DFT results

crystal  symmetry  theory  result
triclinic CsNiP  P1̄  r2SCAN+rVV10  dNN(Ni–P) 2.21 Å; dNN(Cs–P) 3.38 Å
V2RuPt2  C2/m  r2SCAN  volume 14.2 Å³/atom